{"compound": "monoclinic HfO2", "system": "Be at the Hf position (Be_Hf), charge -1, spin 1/2, about C1 symmetry, nucleus: Hf with 7 O at 2.02 to 2.34 Å, 2.11 Å from the atom with the most spin", "method": "DD-PBE0 on HSE06 geometries", "remark": "this charge is never the stable one", "site spin magnetisation (Voronoi-cell integration) [electrons]": -0.014}
{"compound": "4H-SiC", "space_group": "P63mc", "system": "S on C's site next to interstitial N, 4H polytype, charge 0, spin 1/2, on the hexagonal site of C, about C1 symmetry, nucleus: Si with 4 C at 1.88 to 1.89 Å and 1 Si at 2.63 Å, 2.63 Å from the atom with the most spin", "method": "PBEsol on HSE06 geometries", "remark": "this charge is never the stable one", "site spin magnetisation (Voronoi-cell integration) [electrons]": 0.050}
{"compound": "diamond cubic Si", "space_group": "Fd-3m", "system": "S on Si's site next to interstitial Ni, charge +1, spin 1/2, about C1 symmetry, nucleus: Si with 1 Ni at 2.28 Å and 3 Si at 2.31 to 2.34 Å, 2.28 Å from the atom with the most spin", "method": "PBEsol on HSE06 geometries", "site spin magnetisation (Voronoi-cell integration) [electrons]": 0.099}
{"compound": "monoclinic ZrO2", "space_group": "P2_1/c, #14", "system": "Nb at the Zr position adjacent to an O vacancy (Nb_Zr–V_O), charge 0, spin 1/2, on the O site with 4 Zr at a mean 2.21 Å, about C1 symmetry, nucleus: Nb with 6 O at 2.04 to 2.26 Å, part of the defect and with the most spin", "method": "r2SCAN on HSE06 geometries", "site spin magnetisation (Voronoi-cell integration) [electrons]": 0.740}